{"compound": "LaRu2Si", "space_group": "#63", "method": "PET-MAD-S 1.6 (machine-learned potential)", "lowest optical phonon at the zone centre (negative if imaginary) [cm⁻¹]": 64.38}
{"compound": "ScAl5As5Se", "space_group": "#1", "method": "HSE06", "volume [Å³ per atom]": 18.7}
{"compound": "PbCd3S4", "space_group": "#6", "system": "(001) in-plane biaxial strain of +1.5%", "method": "HSE06", "mean electron mass [electron masses]": 0.29}
{"compound": "HfZr3Pb2As2", "space_group": "#156", "method": "SevenNet-0 (machine-learned potential)", "shear modulus (Hill average) [GPa]": 24.74, "Young's modulus (Hill average) [GPa]": 68.48, "elastic constant C11 [GPa]": 111.8, "elastic constant C12 [GPa]": 88.05, "elastic constant C13 [GPa]": 87.98, "elastic constant C33 [GPa]": 138.0}